Calculated properties

Q: What does r2SCAN give for Ti2Co5AlB2 (P4/mbm)?
A: The Al NQCC (absolute value) is 1.88 MHz, the frequency of the uppermost Al NQR line is 0.564 MHz, the principal EFG component Vzz at the B site is -0.25 ×10²¹ V/m², the B quadrupolar asymmetry parameter ηQ is 0.65, the B NQCC (absolute value) is 0.245 MHz and the frequency of the uppermost B NQR line is 0.131 MHz.